Task: estimate the r²SCAN with HSE06 band edges result for a hafnium dopant on a silicon site in ordered Ge0.25Si0.75 (space group P-4m2) (ordered alloy, Wyckoff position 2g with 2 Si and 2 Ge neighbors at an average distance of 2.38 Å, most favorable growth conditions for this defect, Δμ_Hf = -1.72 eV, Δμ_Si = 0 eV) (remark: the defect may not keep this charge in a larger cell; not checked against measurements).
Answer: E_form at the VBM (q = -2) 6.69 eV

Task: estimate the r²SCAN+rVV10//rev-vdW-DF2 result for the elementary step Ti(C6H6)2* → Ti(C6H6)* + C6H6* on the Si-terminated C54-TiSi2(111) slab bearing 7.7 CH3 species per nm² (A = 1.82 nm²) (remark: the same calculation in rev-vdW-DF2 missed its lab check on clean surfaces' barriers; the surface itself rearranges; it binds differently on the clean surface; the clean surface's value is doubtful).
Answer: ΔΔE_TS (covered − clean, each vs. gas phase) 1.57 eV

Task: estimate the r²SCAN on PBEsol geometries result for randomly distributed substitutional Ag on Rh sites in rhodium (Rh) (space group Fm-3m) (defect-to-lattice-site ratio 2.9:100).
Answer: rough proportion of the projected density of states (PDOS) at the Fermi energy due to rhodium 99 % and rough proportion of the projected density of states (PDOS) at the Fermi energy due to silver 1 %

Task: estimate the r²SCAN ΔSCF on r²SCAN+rVV10 geometries result for an O atom (in CHO2; bonded to C, and to Hf of the surface; one of 2 alike) of reacted HCOOH (split into CHO2 (on Hf) and H (on O)) on amorphous HfO2 with 6.7 F atoms/nm² (areal coverage of 0.84 per square nanometer) (remark: not checked against measurements; one small patch, and a learned potential made the glass; the surface is metastable, as it has a lower form; other products may be lower).
Answer: O 1s binding energy shift relative to O bonded to C in gas-phase HCOOH -1.40 eV, initial-state component of the O 1s binding energy shift with respect to O bound to C in gaseous HCOOH 0.67 eV and O 1s BE shift due to final-state effects, referenced to O bound to C in HCOOH vapor -2.07 eV

Task: estimate the DFT (r2SCAN) result for an O atom (bonded to 2 In and 1 Zn; 2.44 Å from the defect) at interstitial H (charge -1; as a hydroxyl; nearest metals In at 2.4 Å, In at 2.7 Å, In at 2.7 Å, In at 3.0 Å and Ga at 3.2 Å) in a-InGaZnO (In:Ga:Zn = 3:1:1) (remark: not checked against measurements; a learned potential made the glass; the structure isn't a minimum in HSE06; it may ionize in a larger cell; metals trap two of the electrons, and in HSE06 such forms are almost never as stable as charge +1; without the cell's charged background, about 0.2 eV higher per unit of positive charge; with the core hole its sign may differ).
Answer: initial-state O 1s core-level shift (CLS) from the mean O binding energy in the defect-free film -0.72 eV and ΔEB(O 1s, initial state) with respect to the same site in the defect-free cell -0.02 eV

Task: estimate the rev-vdW-DF2//r²SCAN+rVV10 result for the reaction B(CH3)3(g) → B(CH3)2* + CH3* (dissociative adsorption) at two bonded surface atoms (bare Ge and bare Ge) on Ge(110) with H termination away from the reaction site (surface supercell of 1.36 nm²) (remark: r2SCAN+rVV10 missed its lab check on barriers).
Answer: activation energy from the adsorbed state 0.86 eV, apparent barrier referenced to separated reactants 0.53 eV, barrier for the reverse reaction 1.31 eV and max(Ej − Ei) over all states i and later states j of the reaction path 0.86 eV

Task: estimate the binary-encounter-Bethe (BEB) theory on G0W0 levels//ωB97X-D3(BJ) result for gaseous Co(CO)(NO)(py) (name: carbonyl(nitrosyl)(pyridine)cobalt) (remark: not checked against measurements; spin-contaminated).
Answer: 50 eV total electron ionisation (EI) cross-section 21.4 Å², 70 eV total electron ionisation (EI) cross-section 23.5 Å², 100 eV total electron ionisation (EI) cross-section 23.7 Å², 200 eV total electron ionisation (EI) cross-section 20.2 Å², 500 eV total electron ionisation (EI) cross-section 12.7 Å² and 1000 eV total electron ionisation (EI) cross-section 7.92 Å²

Q: What does HSE06 on r²SCAN geometries give for one impact of a neutral 25 eV H atom on reconstructed clean β-Si3N4(0001) (incident along the normal, aimed at a point 0.1 Å from the highest Si atom, on a line that passes 0.10 Å from Si 0.6 Å below the top and 1.66 Å from N at the top, slab at 0 K, at the moment of the greatest force on the projectile) (remark: not checked against measurements; the pseudopotentials make the closest collision's repulsion too low; one trajectory, not a mean)?
A: The relative potential energy (reference: substrate at rest, projectile far from the surface) is 24.22 eV.

Task: estimate the DFT-PBEsol result for the band of the antisymmetric Si-H stretch of SiH2 bonded to Cl and Si (one mode per cell) at the reacting site after the step SiH2Cl2(g) → SiH2Cl* + Cl* (at two neighbouring top atoms (bare Si and bare Si)) on otherwise H-saturated Si(111) surface (simulation cell of 1.2 nm²) (remark: not checked against measurements; the product may have lower forms; rough, from few k-points).
Answer: in-plane infrared intensity Ix + Iy per cell 94 km/mol

Task: estimate the transition-state theory on RPBE with r²SCAN+rVV10's prefactor result for an individual gallium atom on otherwise adsorbate-free NiSi(010) (Pnma indexing, smallest lattice constant b) (remark: the same calculation in r2SCAN+rVV10 missed its lab check on barriers; probably depends on the cell's size; the thin slab distorts; the surface is metastable, as it has a lower form).
Answer: jump rate per path along the easiest diffusion direction at 25 °C 10000 s⁻¹, jump rate per path along the easiest diffusion direction at 100 °C 510000 s⁻¹, jump rate per path along the easiest diffusion direction at 250 °C 4.3e+07 s⁻¹ and jump rate per path along the easiest diffusion direction at 400 °C 5.1e+08 s⁻¹

Q: What does r²SCAN + one-dimensional multiphonon theory with HSE06 coupling give for a zirconium dopant on a silicon site neighboring the hydrogen interstitial in alpha-quartz silica (spin-polarized, total moment 1 μB at charge state 0 and 0 μB at charge state -1, not the lowest-energy structure but a metastable one at charge state -1) (remark: one charge is never the lowest (negative U); one vibration describes it poorly; other routes probably dominate; such values missed their lab check badly, and real capture can be far faster)?
A: The direct multiphonon-emission cross section for valence-band hole capture at 300 K, q = -1 is 2.6e-19 cm².

Q: What does PBEsol on r²SCAN geometries give for interstitially incorporated Hf in amorphous Ni50Zr50 (initial guess: largest voids, structure relaxed, mean across sites) (remark: not checked against measurements; a learned potential made the glass; other atoms move most in some hops)?
A: The solution energy at the transition state of the lowest-barrier hop (bulk Hf reference) is 1.44 eV.

Task: estimate the HSE06 on r²SCAN geometries result for a Ga atom (bonded to 4 O; to 5 O without the defect; 2.37 Å from the defect) at an O vacancy holding one H (charge +1; as H on metal; the missing O was bonded to 2 Ga and 1 Zn; nearest metals Ga at 2.1 Å, Zn at 2.3 Å, Ga at 2.4 Å, Ga at 3.0 Å and Zn at 3.2 Å) in non-crystalline Ga-Zn oxide of metal composition Ga:Zn = 1:2 (remark: such values missed their lab check; a learned potential made the glass; includes a lasting rearrangement of the glass).
Answer: gallium-71 quadrupolar coupling C_Q 32.7 MHz

Q: What does RPBE on r²SCAN geometries give for silver diffusing by the vacancy mechanism in Ru2Al3 (space group I4/mmm) (occupying the Al lattice site, associated with a missing Al atom) (remark: the same calculation in r2SCAN missed its lab check; an upper bound)?
A: The extrinsic diffusion activation energy (fixed vacancy concentration) is 0.78 eV.

Task: estimate the DFT-PBEsol result for the band of the Si-O stretch of OH bonded to Si (the lower in wavenumber of 2 such; 6 modes per cell) at the reacting site before the step O-H* + Hf(NMe2)4 → O-Hf(NMe2)3* + HNMe2 on OH-terminated 4H-SiC(0001) (one OH per surface Si atom) (simulation cell of 1.0 nm²) (remark: an idealized termination).
Answer: intensity-weighted band center in the harmonic approximation 834 1/cm

Task: estimate the DD-PBE0 result for Cl on O's site in amorphous In-Ga-Zn oxide (In:Ga:Zn = 2:3:1) (at an O site originally bonded to Ga at 1.86 Å, Zn at 2.05 Å, In at 2.10 Å, In at 2.30 Å) (remark: a learned potential made the glass; not checked against measurements; one site in one model).
Answer: Fermi level, counted upwards from the conduction band minimum, at which the ion takes two electrons and parts into a neutral O vacancy and a distant ion (charge +1) -0.21 eV